r2SCAN ΔSCF on r2SCAN+rVV10 geometries gives a surface Mo atom (bonded to 10 Mo, and to O of the adsorbate; 0.1 Å above the adsorbate-free surface's top heavy atom; one of 2 alike) beside reacted MoOCl4 (split into ClMoO (on Mo) and 3 × Cl (on Mo)) on bare Mo(110) (coverage 0.89 per nm²) (remark: its lab check passed, but had no case like this; other products may be lower) a BE(Mo 3d5/2) relative to the Fermi edge with single-line experimental calibration of 227.91 eV, an EB(Mo 3d5/2) − EB(substrate Mo 3d5/2) of 0.02 eV, an initial-state contribution to the substrate-referenced molybdenum 3d5/2 binding-energy shift of 0.14 eV and a final-state relaxation term in BE(Mo 3d5/2) − BE(substrate Mo 3d5/2) of -0.12 eV.
r2SCAN+rVV10 predicts that the reaction N-[C4H8O]* + Hf(MeCp)2Me(OMe) → N-Hf(MeCp)2(OMe)* + [C4H8O]Me* (Hf(MeCp)2Me(OMe) = methoxo(methyl)bis(methylcyclopentadienyl)hafnium) at a full inhibitor layer of butanal (bound by butanal → C4H8O*; 0.9 per nm²) on a-Si3N4 with 4.3 NH2/nm² and 4.3 NH/nm² (cell footprint 1.16 nm²) (remark: not checked against measurements; a structure isn't fully relaxed; from a constrained structure, not a true saddle; its edge-sharing tetrahedra may be unusually reactive; one patch of a glass that a learned potential made; the slab has a lower form) has a transition-state level, with the zero of energy at the separated reactants of 3.41 eV and an activation energy from the adsorbed state of 4.49 eV.
HSE06 on r2SCAN geometries gives an O vacancy (charge +1; the missing O was bonded to 2 Ga and 2 Zn; nearest metals Ga at 1.8 Å, Ga at 1.9 Å, Zn at 2.5 Å, Zn at 2.7 Å and Zn at 3.3 Å) in amorphous mixed oxide of indium, gallium and zinc in the atomic proportions 1:1:4 (remark: not checked against measurements; a learned potential made the glass; it may ionize in a larger cell; this form is never the stable one in HSE06) a root-mean-square width of the entire electron spin resonance spectrum arising from indium, gallium and hydrogen hyperfine interactions of 91.9 mT, a square root of the second central moment of the full EPR spectrum due to In, Ga and H hyperfine interactions without the nucleus contributing most of 38.9 mT and a spin-density participation ratio normalised to a cell of about 160 atoms of 0.043.
r²SCAN gives a freestanding [100]-oriented nanowire, 1.84 nm in diameter, of RhAl (space group Pm-3m) (60 atoms per unit cell, composition Al30Rh30, T = 300 K, transport along the wire axis, projected onto atomic spheres) a ballistic conductance fraction at undercoordinated sites of 64.0 %.
scalar-relativistic Hartree-Fock predicts that a free pair of neutral cobalt and cesium atoms (most stable electronic state found within the spin-unrestricted approach) (remark: unlike r2SCAN's) has an excess of α over β electrons at an interatomic distance of 2.4 Å of 4.
ωB97M-V//ωB97X-D3(BJ) gives the gas-phase EI fragmentation pathway C2H5I + e⁻ → CH2ICH2 + H⁺ + 2e⁻ (parent molecule: iodoethane) a minimum energy thermochemically required for the reaction at 0 K of 17.53 eV.
r2SCAN+rVV10 gives NbCl5 precursor or reactant on a fluorinated α-Al2O3(0001) surface with 15.3 bridging fluorine atoms per nm² (adsorbed as the whole molecule, 0.73 per square nanometre) a surface distortion energy of 0.00 eV, an adsorbate distortion energy of 0.08 eV, an interaction energy between the distorted adsorbate and distorted surface of -0.47 eV, a ΔEc,nl on adsorption (nonlocal dispersion term) of -0.37 eV, a ΔZPE_ads of 0.01 eV and a highest adsorbate harmonic frequency of 452 cm^-1.
ωB97M-V//ωB97X-D3(BJ) gives gaseous Ni(tmeda)(CH3O)Cl (tmeda: tetramethylethylenediamine) a singlet–triplet splitting E(S) − E(T) of 36.3 kJ mol⁻¹.
PBEsol ΔSCF on r2SCAN+rVV10 geometries gives a C atom (bonded to O and 2 C, and to O of the surface) of intact adsorbed acetylacetone (enol) on p(2×2)-O/Ir(111) (0.25 ML, fcc hollow) (adsorbate coverage of 0.98 per nm²) (remark: not checked against measurements; a bond of the surface opens) a core-level C 1s binding-energy shift (relative to C bonded to O and 2 C in gaseous Hacac, 1.31, 1.38 and 1.49 Å from its heavy neighbours, after adding the adsorbate-free surface's work function) of -0.40 eV.
rev-vdW-DF2 predicts that the band of the Hf-Cl stretch of Cl bonded to Hf (mixed with the skeletal bend at Hf bonded to three Cl and three O; skeletal bend at Hf bonded to Cl and six O; one mode per cell) at the reacting site after the step O-H* + HfCl4 → O-HfCl3* + HCl on hydroxylated m-HfO2(-111) surface (OH coverage: 2.3 nm⁻² terminal, 2.3 nm⁻² bridging) (cell covering 1.3 square nanometres) (remark: not checked against measurements; the product may have lower forms; less sure, as it couples to atoms that were held) has an IR intensity per cell from the dynamic dipole normal to the surface of 15 km/mol.
PBE0-D3(BJ)//ωB97X-D3(BJ) gives the gas-phase ion-pair formation e⁻ + MgMeCl → MgCl⁺ + CH3⁻ + e⁻ (remark: not checked against measurements) a minimum energy thermochemically required for the reaction at 0 K of 10.48 eV.
r²SCAN gives polar orthorhombic (Pca21) ZrO2 with Sc on 6.25% of the cation sites and compensating vacancies on 1.56% of the O sites ((001) film at +1% biaxial strain, one quasi-random Zr30Sc2O63 cell, lowest unconstrained path found for polarization reversal in 32 formula units) (remark: not checked against measurements; the path passes a structure below both polar states) a polarization reversal barrier of 20.0 meV per formula unit.